When Ru6ScV5 (#65) is calculated with r2SCAN, the number of electrons in occupied 3d states per Sc atom is 1.9, the band center ε_3d − E_F of occupied Sc states is -2.84 eV, the number of electrons in occupied 3d states per V atom is 3.7, the band center ε_3d − E_F of occupied V states is -2.71 eV, the number of electrons in occupied 4d states per Ru atom is 7.3 and the band center ε_4d − E_F of occupied Ru states is -3.34 eV.

We ran r2SCAN on Ca3Ge3Ni (#12) and found that its density of states at the Fermi level is 0.35 per eV per atom.